Calculations on an O atom (bonded to 1 In and 2 Ga; 3.31 Å from the defect) at interstitial H (charge +1; as a hydroxyl; nearest metals Ga at 2.6 Å, In at 2.8 Å, Ga at 2.9 Å, Zn at 3.0 Å and Zn at 3.4 Å) in amorphous InGaZnO4 of low density (4.75 g/cm³) with DFT-r2SCAN (remark: not checked against measurements; a learned potential made the glass; without the cell's charged background, about 0.2 eV higher per unit of positive charge; with the core hole its sign may differ) yield an initial-state O 1s core-level shift (CLS) from the mean O binding energy in the defect-free film of 0.57 eV and an O 1s binding energy shift in the initial-state approximation, relative to the same atom without the defect of 0.24 eV.